Calculated properties

DFT-r2SCAN predicts that Li$_{2}$Ba$_{3}$PaO$_{6}$ (P$\bar{3}$m1, no. 164) has a reflectance (450 nm) of 12 %, a reflectance (550 nm) of 9 %, a reflectance (633 nm) of 8 % and a reflectance (650 nm) of 8 %. r2SCAN+rVV10 predicts that CsCoTiSe$_{3}$ (P2$_{1}$/m, no. 11) has a field gradient Vzz (Cs) of -10.4 ×10²¹ V/m², a field gradient's asymmetry (Cs) of 0.47, a quadrupole coupling size (Cs) of 0.861 MHz, a highest NQR line (Cs) of 0.180 MHz, a field gradient Vzz (Co) of 2.69 ×10²¹ V/m² and a field gradient's asymmetry (Co) of 0.40. DFT-r2SCAN predicts that Mg5PdAg6 (Immm) has an interband ε2 (0.5 eV) of 119, an interband ε2 (0.75 eV) of 49, an interband ε2 (1 eV) of 21, an interband ε2 (1.25 eV) of 10, an interband ε2 (1.5 eV) of 6.6 and an interband ε2 (2 eV) of 6.2. r2SCAN+rVV10 gives SbXeF$_{7}$ (P2$_{1}$/c, no. 14) an electron density of states mass of 2.4 m_e, an effective density of conduction states at 300 K of 9.6e+19 per cm³, a distance to the next conduction band of 0.07 eV, a hole mass of 26 m_e, a hole density of states mass of 20 m_e and an effective density of valence states at 300 K of 2.3e+21 per cm³. DFT-r2SCAN gives Ti6TaIr5 (Immm) a mean Bader basin volume (Ti) of 9.1 Å³, a mean Bader basin volume (Ta) of 18.1 Å³ and a mean Bader basin volume (Ir) of 21.6 Å³. DFT-r2SCAN predicts that GdYO$_{2}$ (P6$_{3}$/mmc, no. 194) has a field gradient Vzz (O) of -2.19 ×10²¹ V/m², a field gradient's asymmetry (O) of 0.05, a quadrupole coupling size (O) of 1.36 MHz and a highest NQR line (O) of 0.407 MHz. r2SCAN+rVV10 predicts that NaTl$_{3}$U$_{2}$Te$_{6}$ (C2/m, no. 12) has a volume of 34.8 Å³/atom. DFT-HSE06 predicts that MnFeSi2O6 (C2/c) has a calculated band gap of 3.75 eV.